{"compound": "monoclinic Ga3In3S2Te4", "space_group": "Cm", "system": "2D sheet, 1L", "method": "MS-PBEl", "E_vac − E_VBM [eV]": 5.28}
{"compound": "orthorhombic Cu2O", "space_group": "Cmcm", "system": "(110) facet, film thickness 13.1 Å", "measured": "Cu2O (Pn-3m): ionisation energy 5.15 eV (photoemission threshold)", "method": "r2SCAN+rVV10", "E_vac − E_VBM [eV]": 5.52}
{"compound": "monoclinic HfSe3", "space_group": "P21/m", "system": "2D sheet, 1L", "method": "HSE06+D3", "E_vac − E_VBM [eV]": 5.80}
{"compound": "tetragonal AgScTe2", "space_group": "P-421m", "system": "(101) facet, film thickness 15.1 Å", "method": "PBEsol", "E_vac − E_VBM [eV]": 5.11}
{"compound": "tetragonal RuSr2LiO6", "space_group": "I4/m", "system": "(100) facet, film thickness 5.4 Å", "method": "r2SCAN", "E_vac − E_VBM [eV]": 5.70}
{"compound": "MgO2", "space_group": "Pa-3", "system": "(110) surface, 6.8 Å film", "method": "r2SCAN", "E_vac − E_VBM [eV]": 5.47}
{"compound": "orthorhombic Zn3Hg2S2Te3", "space_group": "Imm2", "system": "(010) facet, film thickness 4.2 Å", "method": "HSE06", "E_vac − E_VBM [eV]": 5.13}
{"compound": "trigonal Ge2Bi2Se5", "space_group": "P-3m1", "system": "2D sheet, 1L", "method": "HSE06", "E_vac − E_VBM [eV]": 5.86}